Calculated properties

* ordered Si3.5Ge1.5C2 in R3m, no. 160, phosphorus at the carbon position (site 4 of 4), 25% P substitution: TPSS density of states within about 0.4 eV of the Fermi level 0.263 states/eV per atom
* ordered Sn0.25Ge0.75 in P-4m2, no. 115, neutral native germanium interstitial, supercell of 32 atoms: r2SCAN density of states within about 0.4 eV of the Fermi level 0.243 states/eV per atom
* NbSSe in P-6m2, no. 187, molybdenum at the niobium position (next to 6 S), 1 out of 8: GFN1-xTB (tight binding) density of states within about 0.4 eV of the Fermi level 0.924 states/eV per atom
* HfWO4 in P-1, no. 2, niobium at the tungsten position, 16.7% Nb substitution: PBEsol density of states within about 0.4 eV of the Fermi level 0.465 states/eV per atom
* ordered Hf0.25Zr0.25Ti0.5Si in P-1, no. 2, gallium at the silicon position (next to 1 Hf, 2 Si, 4 Ti and 2 Zr), 1 out of 16: PBEsol density of states within about 0.4 eV of the Fermi level 0.371 states/eV per atom
* Ga2NP in P3m1, no. 156, silicon at the gallium position (next to 1 N), 12.5% Si substitution: PBEsol density of states within about 0.4 eV of the Fermi level 0.134 states/eV per atom
* TaWCo6 in P4/mmm, no. 123, niobium at the tungsten position, 1 out of 4: r2SCAN density of states within about 0.4 eV of the Fermi level 0.776 states/eV per atom
* Al2Cu in P-3m1, no. 164, zinc at the aluminum position, 25% Zn substitution: MS2 density of states within about 0.4 eV of the Fermi level 0.305 states/eV per atom
* Si4GeC3 in P-43m, no. 215, phosphorus at the germanium position, 1 out of 4: BLYP density of states within about 0.4 eV of the Fermi level 0.045 states/eV per atom
* TaMoS3Se in P3m1, neutral Mo-on-Ta antisite, 24-atom cell: rev-vdW-DF2 density of states within about 0.4 eV of the Fermi level 0.303 states/eV per atom
* Hf5ZrN6 in P31m, no. 157, neutral hafnium vacancy (site 2 of 2), supercell of 36 atoms: PBE density of states within about 0.4 eV of the Fermi level 0.257 states/eV per atom
* GaAl3N3P in P3m1, no. 156: PBEsol density of states within about 0.4 eV of the Fermi level 0.074 states/eV per atom
* Nb3CP2 in R32, no. 155, neutral carbon on the phosphorus site, supercell of 24 atoms: PBE density of states within about 0.4 eV of the Fermi level 0.633 states/eV per atom
* lautite (CuAsS) in Pnma: PBE density of states within about 0.4 eV of the Fermi level 0.102 states/eV per atom
* RuNiAl2 in Fm-3m, no. 225, neutral ruthenium vacancy, supercell of 32 atoms: PBE density of states within about 0.4 eV of the Fermi level 0.332 states/eV per atom
* Si4Ge3C in P-43m, no. 215: SCAN density of states within about 0.4 eV of the Fermi level 0.058 states/eV per atom, energy of mixing from SiGe and SiC in the F-43m structure 279.1 meV/atom